DFT results

| compound | space group | theory | maximum spin magnetic moment on a single atom [μB] |
|---|---|---|---|
| Ca2VMnO7 | Cm, #8 | PBEsol | 1.391 |